According to HSE06, lithium metastannate (Li2SnO3) (space group C2/m) has a calculated band gap of 5.15 eV.
At the DD-r2SCANH with spin-orbit coupling level, Bi2Ag3NaO6 (space group C2/c) shows a calculated band gap of 2.24 eV.